DFT results

## ThTeF2 (space group Pmmn), -2.4% uniaxial strain along [001], other dimensions held
r²SCAN results
remark: without LO-TO splitting
highest optical phonon frequency at Γ: 392 cm⁻¹

## CaCu4In (space group F-43m), +1.5% uniaxial strain along [001]
BLYP results
remark: without LO-TO splitting
highest optical phonon frequency at Γ: 220 cm⁻¹